Formula & Symmetry & System & Theory & Remark & A_iso(⁶⁹Ga) [MHz] & Axial hyperfine coupling constant b of ⁶⁹Ga (with A∥ = a + 2b) [MHz] \\
\hline
β-gallia & - & Cu at the Ga position, charge 0, spin 1, on the Ga site with 6 O at a mean 2.00 Å, about Cs symmetry, nucleus: Ga with 4 O at 1.83 to 1.87 Å, 3.28 Å from the atom with the most spin & r²SCAN on HSE06 geometries & the isotropic part lacks core polarization; in a test radical the isotropic part was over 25% off the all-electron value & -8.10 & 0.51 \\
α-gallium(III) nitride & - & Ti at an interstitial site, charge +3, spin 1/2, about Cs symmetry, nucleus: Ga with 4 N at 1.94 to 2.00 Å, 3.64 Å from the atom with the most spin, mean of 2 alike & DFT-HSE06 & the isotropic part lacks core polarization & 10.4 & 0.91 \\
IGZO (InGaZnO4) & P2/m & Ag at the Ga position, Ga and Zn ordered in rows, charge -1, spin 1/2, about Cs symmetry, nucleus: Ga with 5 O at 1.90 to 1.97 Å, 3.08 Å from the atom with the most spin & r²SCAN on HSE06 geometries & the isotropic part lacks core polarization; in a test radical the isotropic part was over 25% off the all-electron value & -33.9 & 0.47 \\
cubic gallium(III) arsenide & - & Ga vacancy, charge 0, spin 3/2, about C3v symmetry, nucleus: Ga with 4 As at 2.45 to 2.46 Å, 6.19 Å from the atom with the most spin, mean of 3 alike & DD-PBE0 on HSE06 geometries & rough, as it's sensitive to the k-mesh; the isotropic part lacks core polarization & 5.90 & 1.06 \\